SrMg2PtGa(100) surface (#107), film 4.4 angstroms in thickness
functional: r²SCAN+SOC
remark: doubtful: it includes the strain energy of another functional's geometry
specific surface energy: 0.85 J m-2

Sr4YTe5(110) surface (#87), film 21.7 angstroms in thickness
functional: DFT (PBEsol)
specific surface energy: 0.52 J m-2